DFT results

Within r2SCAN+rVV10, AgInSnSe4 (space group Imma) is found to have a net magnetization of 0.00 μB per atom.
Within DFT (r2SCAN), Zr2NiBe3 (space group P6/mmm) is found to have a net magnetization of 0.00 μB per atom.
SrZnSi (space group P63/mmc) was studied in DFT-PBE, where its net magnetization equals 0.00 μB per atom.
Within PBE+U, Ac2CoMnO6 (space group C2/m) is found to have a net magnetization of 0.60 μB per atom.